Simulation summary

Compound  Symmetry  Theory  Volume [Å3/atom]
Ti2CrZn  P4/mmm  DFT (r2SCAN)  14.6